B-niobium pentoxide, Mo-on-Nb substitution (Mo$_{\mathrm{Nb}}$); HSE06; lowest stable charge: -2 e
SiH$_2$Cl$_2$ adsorbed on the Si-terminated CoSi$_2$(111) surface pre-covered by 5.4 Co nm⁻², supercell area of 1.12 nm²; r2SCAN+rVV10//rev-vdW-DF2 (remark: the same calculation in rev-vdW-DF2 missed its lab check on clean surfaces; may include the slab's own magnetism; an adsorbed state may be short-lived; it may split as it lands); adsorption energy (negative if bound): -2.47 eV
pristine tungsten (110) substrate, reacted Mo(NtBu)2(NMe2)2 (split into C10H24MoN3 (on W) and C2H6N (on W)), adsorbed at an areal density of 0.67/nm²; r2SCAN on r2SCAN+rVV10 geometries (remark: other products may be lower); work function with the adsorbate: 3.38 eV
beta-gallium oxide, Mg-Mg pair (Mg$_{\mathrm{Ga}}$–Mg$_{\mathrm{Ga}}$), defect charge +1, S = 3/2, Ga positions (6 × O, d$_{avg}$ = 2.00 Å) and (6 × O, d$_{avg}$ = 2.00 Å), ~C1 point symmetry; HSE06; net spin on all the Ga atoms: -0.05 electrons; net spin on all the Mg atoms: -0.01 electrons; net spin on all the O atoms: 3.06 electrons
CHF$_3$ over fluorinated rutile SnO$_2$(110) bearing F at 4.7 nm⁻² in terminal and 4.7 nm⁻² in bridging sites, coverage 0.78 × 10¹⁴ cm⁻², molecular state; rev-vdW-DF2//r2SCAN+rVV10 (remark: not checked against measurements; depends on the slab's thickness); adsorption energy (negative if bound): -0.24 eV
amorphous In-Zn oxide (In:Zn = 5:1), In atom (bonded to 5 O at 2.05 to 2.39 Å), defect-free, quenched sample 3; r2SCAN with semicore states (remark: such values missed their lab check, which had only other elements; a learned potential made the glass); quadrupole coupling C_Q of ¹¹⁵In: -341 MHz
pyridine adsorbed on the pristine GaP(110) facet, coverage 0.80 × 10¹⁴ cm⁻², molecular state; r2SCAN+rVV10 (remark: this method missed its lab check); adsorption energy (negative if bound): -1.45 eV
germanium [Fd-3m], hydrogen interstitial at the 90° Shockley partial, Burgers vector 1/6⟨112⟩, line along ⟨110⟩, glide plane (111), core structure: glide set, with the single-period reconstruction, one defect per 16.1 Å of line; r²SCAN; distance from H to its nearest atom (at the core, charge -1): 1.54 Å; Löwdin charge of H (at the core, charge -1): -0.04 e; distance of its best site from the core's centre (charge -1): 0.4 Å; excess Voronoi volume of its best site in the clean core (charge -1): -0.2 %
α-cristobalite SiO2(101) with 4.9 single silanols per nm², band of the Si-O stretch of OH bonded to Si (mixed with the bend of OH bonded to Si; motion of the slab's own bonds; the higher in wavenumber of 2 such; one mode per cell) at the reacting site after the step O-HfCl2(OH)* + H2O → O-HfCl(OH)2* + HCl (earlier: HfCl4 binds at O-H and loses Cl as HCl, then H2O replaces the grafted group's Cl with OH, releasing HCl), 1.6 nm² cell; r2SCAN+rVV10 (remark: such values missed their lab check in r2SCAN+rVV10; the product may have lower forms); harmonic wavenumber: 1003 cm-1
gas-phase conversion of W(NH$_2$)$_2$F$_4$ to W(NH$_2$)$_3$F$_3$ via protonolysis by NH$_3$ with release of HF; r2SCAN-D4//ωB97X-D3(BJ) (remark: the same calculation in ωB97M-V missed its lab check on activation energies); activation enthalpy at 298 K (from separated reactants, singlet path): 66.3 kJ/mol
a single H adatom on monolayer 1T-ZrS2; r2SCAN+rVV10 (remark: may depend on the cell and k-mesh); distance to the nearest S atom (at its lowest site): 1.34 Å; height above the clean surface's outermost atom (at its lowest site): 1.27 Å; Bader charge (at its lowest site): 0.07 e; magnitude of its Hirshfeld spin moment (at its lowest site): 0.00 μB
unsupported (001) thin film of brookite-phase TiO$_2$ with 6 cation layers, indexed with a = 9.2 Å, b = 5.4 Å, c = 5.1 Å, 1 × (O → 2 Cl) per 50 Å² surface cell on each side; r2SCAN+rVV10 (remark: not checked against measurements; the k-mesh can miss a band edge); electron affinity (from the bulk band edge, mean of both faces): 5.81 eV
first transition state in the aqueous cleavage of the Si-As bond of SiH2(OH)-AsH2 (a cluster model of arsenic-doped silicon) by HF with H3O⁺, 3 further explicit waters, etchant at 1 mol/L, its parts already together, associative path; at this point: Si-F forms and 3 H transfers; ωB97M-V/SMD//B3LYP-D4; Si-As Wiberg bond order (bond to the leaving group): 0.96; intrinsic atomic orbital charge on the central Si: 0.95 e; intrinsic atomic orbital charge on the leaving As: -0.10 e; Si-F Wiberg bond order (forming bond): 0.20
A-lanthanum oxide, vanadium-on-La substitution, μ$_{tot}$(q = +2) = 0 μB, μ$_{tot}$(q = +1) = 1 μB; r²SCAN (remark: the host also self-traps holes; such energies were too low in their lab check); vertical emission energy if radiative (hole capture at charge +1): 0.93 eV; vertical photoionization energy (hole release from charge +2): 3.41 eV
Ge vacancy near the HfO$_2$/Ge(001) interface, site coordinated to 4 Ge in the Ge layer, 1.8 Å below its upper (001) interface with HfO$_2$ (interface 1); HSE06 (remark: one site in one model); net spin moment (charge state 0): 0.00 μB; shortest distance across the vacancy, Ge-Ge (charge state 0): 3.13 Å; largest Hirshfeld spin of one atom, on Ge (charge state 0): 0.34 μB
zirconium disilicide [Cmcm], Fe impurity, chemical potentials bounded by the elemental phases or spontaneous vacancy formation, competing compounds not considered; r²SCAN (remark: not checked against measurements); equilibrium activation energy of diffusion as an interstitial, from its most stable site (Zr-rich): 3.85 eV; equilibrium activation energy of diffusion as an interstitial, from its most stable site (Si-rich): 3.85 eV
aqueous conversion of [Ge(C3H2O4)2(OH)(H2O)]⁻ (octahedral, singlet, ligand bound by 4 carboxyl O) to [Ge(C3H2O4)(C3H3O4)(OH)2]⁻ (trigonal bipyramidal, singlet, ligand bound by 3 carboxyl O, protonated at carboxyl O), balanced by liquid water; ligand, in any protonation state: malonate; r2SCAN-D4/SMD//B3LYP-D4 with no outer waters (remark: not checked against measurements); standard Gibbs energy change at 25 °C: 3.5 kJ/mol
the reaction Al(CH3)3* → Al(CH3)2* + CH3* on Al-terminated Al3Ta(110) precovered with 3.6 N(CH3)2 per nm², 1.4 nm² cell; rev-vdW-DF2 (remark: this method missed its lab check on clean surfaces' barriers; the saddle has no imaginary mode on a rigid slab; the layer rearranges into a higher form than its reference, and a lower one may exist; the barrier may be too low, as DFT didn't follow the whole path; the saddle is mainly another motion than the bond's breaking; it binds differently on the clean surface; the clean surface's value is doubtful); energy of the transition state less that on the clean surface, both relative to the gas: 1.18 eV
Mo(110)-(2×1) with 0.5 ML of O in threefold hollow sites, O atom (in C9H21O3Ti; bonded to C and Ti; one of 2 alike) of reacted Ti(OiPr)4 (split into C9H21O3Ti (on Mo and O) and C3H7O (on Mo)), adsorbed at an areal density of 0.55/nm²; r2SCAN+rVV10 (remark: other products may be lower); bond length O-C: 1.43 Å; bond length O-Ti: 1.80 Å; height above the adsorbate-free surface's top heavy atom: 2.7 Å
amorphous indium gallium zinc oxide with an atomic ratio of In:Ga:Zn = 1:1:2, Ga atom (bonded to 4 O; 2.90 Å from the defect) at an O vacancy with one H 3.7 Å away (charge -1; as H on metal; the missing O was bonded to 2 Ga and 1 Zn; the metals nearest to the vacant site are Zn at 1.4 Å, In at 1.9 Å, Zn at 2.3 Å, Ga at 3.0 Å and Zn at 3.3 Å); HSE06 on r2SCAN geometries (remark: such values missed their lab check; a learned potential made the glass; metals trap two of the electrons, and in HSE06 such forms are almost never as stable as charge +1; the sign means little, as η is near 1); quadrupole coupling C_Q of ⁷¹Ga: 11.9 MHz
indium zinc oxide (amorphous, 1 In per 5 Zn), Zn atom (bonded to 4 O; 2.31 Å from the defect) at an O vacancy holding one H (charge +1; as H on metal; the missing O was bonded to 4 Zn; nearest metals Zn at 1.9 Å, Zn at 2.0 Å, Zn at 2.2 Å, Zn at 2.3 Å and Zn at 2.7 Å); HSE06 on r2SCAN geometries (remark: such values missed their lab check; a learned potential made the glass; the sign means little, as η is near 1); quadrupole coupling C_Q of ⁶⁷Zn: -28.3 MHz
N_O defect in a-In-Ga-O (In/Ga = 1/5), O site, originally CN = 3 with r(O–Ga) = 1.84, 1.91, 1.95 Å; HISS (remark: a learned potential made the glass; not checked against measurements, and a related check on crystals missed; a single hole may be bound too weakly; one site in one model); effective correlation energy U: 0.14 eV
an extra V atom in amorphous TaC, relaxed from the largest voids, mean over sites; RPBE on r2SCAN geometries (remark: the same calculation in r2SCAN missed its lab check; a learned potential made the glass; the glass settled further at some sites; single hops understate the barrier to diffusion); barrier of the easiest single hop: 1.60 eV
freestanding (110)-oriented tetragonal Hf$_{0.5}$Zr$_{0.5}$O$_2$ (P42/nmc) thin film with a thickness of 6 cation layers, indexed on a 3.6 × 3.6 × 5.2 Å cell, Hf and Zr in alternate planes, with 1 × (3 O replaced by 2 N) on each face per 26 Å² cell; r2SCAN on r2SCAN+rVV10 geometries (remark: not checked against measurements; it may have no barrier to the lower form; only metastable); surface energy (mean of both faces, relative to the crystal and free NH3 and H2O at 0 K): 5.07 J/m²; energy relative to the bulk monoclinic (P21/c) phase and free NH3 and H2O at 0 K: 1497.9 meV per cation; magnitude of the difference between its faces' vacuum levels: 1.65 eV